DFT results

Within CAM-B3LYP, HgMg3Te4 [No. 38] (+1% [001] uniaxial strain) is found to have a computed energy band gap of 4.27 eV.
Within MGGAC, K2TiCl6 (potassium hexachlorotitanate) [No. 164] is found to have a computed energy band gap of 2.64 eV.